Compound, Symmetry, Method, Result
Bi2MgMnO6, R3, r²SCAN+U, formation energy -1.9 eV/atom
SrMg2As2(0001) surface, P-3m1, r2SCAN, surface energy 0.7 J/m2
Sr3InCrO6, R-3c, r2SCAN, net magnetic moment 0.0 μB/atom
Pt3Tl2(0001) surface, P63/mmc, r2SCAN, work function 4.2 eV